Calculated properties

- amorphous InGaZnO4, O atom (neighbours Ga at 1.91 Å (which has 5 O), In at 2.10 Å (5 O), In at 2.17 Å (6 O); 2.4 Å from the defect) at an O vacancy holding one H (charge +1; as H on metal; the missing O was bonded to 1 In and 3 Ga; nearest metals Ga at 2.0 Å, Ga at 2.3 Å, Ga at 2.4 Å, In at 2.5 Å and Ga at 3.7 Å): r2SCAN ΔSCF (remark: not checked against measurements; a learned potential made the glass; without the cell's charged background, about 0.2 eV higher per unit of positive charge) ΔEB(O 1s) with respect to the pristine-film O average -0.27 eV